First-principles data

Within PBEsol on HSE06 geometries, antisite Si on the C sublattice complexed with a Sc atom occupying a Si lattice site (Si_C–Sc_Si) in 4H-carborundum (4H polytype, charge 0, spin 1/2, on the quasi-cubic site of C and the quasi-cubic site of Si, about C3v symmetry, nucleus: Si with 3 Si at 2.17 to 2.18 Å and 1 Sc at 2.53 Å, part of the defect and with the most spin) is found to have a Voronoi spin population of the atom of 0.396 electrons. Within DD-PBE0 on HSE06 geometries, C on O's site next to C on O's site in monoclinic ZrO2 in P21/c (charge +1, spin 1/2, on the O site with 3 Zr at a mean 2.09 Å and the O site with 3 Zr at a mean 2.09 Å, about C1 symmetry, nucleus: Zr with 5 O at 2.09 to 2.20 Å and 2 C at 2.24 to 2.33 Å, 2.33 Å from the atom with the most spin) is found to have a Voronoi spin population of the atom of 0.192 electrons. Interstitial H complexed with a S substitutional (H_i–S_Si) in elemental silicon (Si) (charge 0, spin 1/2, about C3v symmetry, nucleus: Si with 1 H at 1.52 Å and 3 Si at 2.33 Å, 4.53 Å from the atom with the most spin) was studied in PBEsol on HSE06 geometries (remark: the cell is far too small for this state), where its Voronoi spin population of the atom equals 0.007 electrons. An O-site vacancy complexed with an Al atom occupying a Hf lattice site (V_O–Al_Hf) in o-hafnium(IV) oxide in Pca2_1 (charge 0, spin 1/2, on the O site with 4 Hf at a mean 2.18 Å, about C1 symmetry, nucleus: Hf with 6 O at 2.03 to 2.25 Å, 3.42 Å from the atom with the most spin) was studied in DD-PBE0 on HSE06 geometries (remark: the electron may be partly the host's own), where its Voronoi spin population of the atom equals 0.143 electrons. An Au atom occupying a Hf lattice site (Au_Hf) in hafnium zirconate (HfZrO4) in Pc (polar orthorhombic phase, Hf and Zr in alternate (001) planes, charge 0, spin 1/2, about C1 symmetry, nucleus: Au with 5 O at 2.00 to 2.20 Å, part of the defect, 2.2 Å from the atom with the most spin) was studied in r²SCAN on HSE06 geometries, where its Voronoi spin population of the atom equals 0.343 electrons.